crystal  symmetry  theory  result
Cs2RbUSe4  P2/m  r2SCAN+rVV10  sizes of spin moments (with spin-orbit coupling, U) 1.20 μB
La2CoGa4Sn2  I4/mmm  r2SCAN meta-GGA  sizes of spin moments (with spin-orbit coupling, Co) 1.23 μB
Ba2Mn2Sb2O  P63/mmc  r2SCAN+rVV10  sizes of spin moments (with spin-orbit coupling, Mn) 3.67 μB
Gd3UO4Cl4  Pmm2  r2SCAN+U  sizes of spin moments (with spin-orbit coupling, Gd) 6.81 μB; sizes of spin moments (with spin-orbit coupling, U) 2.31 μB
Cs2InCmI6  Fm-3m  r2SCAN+rVV10  sizes of spin moments (with spin-orbit coupling, Cm) 6.64 μB; net spin moment (with spin-orbit coupling) 6.84 μB per formula unit
CsRb2PuCl5  Immm  r2SCAN+U  sizes of spin moments (with spin-orbit coupling, Pu) 5.22 μB; net spin moment (with spin-orbit coupling) 5.86 μB per formula unit
VTe2  R3m  r2SCAN+rVV10  sizes of spin moments (with spin-orbit coupling, V) 1.24 μB
Tl2NpO2F4  C2/m  r2SCAN meta-GGA  sizes of spin moments (with spin-orbit coupling, Np) 0.75 μB; net spin moment (with spin-orbit coupling) 0.94 μB per formula unit
NiSc2NpO8  C2/m  r2SCAN+U  sizes of spin moments (with spin-orbit coupling, Ni) 1.03 μB; net spin moment (with spin-orbit coupling) 1.00 μB per formula unit
Ba2NiOsO6  Fm-3m  r2SCAN+U  sizes of spin moments (with spin-orbit coupling, Ni) 1.75 μB; sizes of spin moments (with spin-orbit coupling, Os) 0.87 μB; net spin moment (with spin-orbit coupling) 3.91 μB per formula unit
Rb2Pu2TiSe6  C2/m  r2SCAN+rVV10  sizes of spin moments (with spin-orbit coupling, Pu) 4.57 μB; sizes of spin moments (with spin-orbit coupling, Ti) 0.25 μB; net spin moment (with spin-orbit coupling) 9.71 μB per formula unit
KLiPu2Te4  Cmcm  r2SCAN+rVV10  sizes of spin moments (with spin-orbit coupling, Pu) 4.79 μB
FeNi2Pt6  Fmmm  r2SCAN meta-GGA  sizes of spin moments (with spin-orbit coupling, Fe) 3.46 μB; sizes of spin moments (with spin-orbit coupling, Ni) 1.03 μB; sizes of spin moments (with spin-orbit coupling, Pt) 0.35 μB; net spin moment (with spin-orbit coupling) 7.33 μB per formula unit
Ba2MnI6  P2_1/c  r2SCAN+U+rVV10  sizes of spin moments (with spin-orbit coupling, Mn) 4.61 μB
VPd3Pt  Cmcm  r2SCAN meta-GGA  sizes of spin moments (with spin-orbit coupling, V) 1.53 μB
CeYO2Te  I4mm  r2SCAN meta-GGA  sizes of spin moments (with spin-orbit coupling, Ce) 0.89 μB; net spin moment (with spin-orbit coupling) 0.99 μB per formula unit